First-principles data

[revTPSS] Ge2SbPTe6 (Pm) (remark: doubtful: it includes the strain energy of another functional's geometry): energy of formation = -0.01 eV per atom
[PET-OMat-S (machine-learned potential)] GaPd2Mn (P4/mmm, tetragonal), neutral manganese-site vacancy (V_Mn), supercell size: 32 atoms, reference: pure elements: defect formation energy = 0.58 eV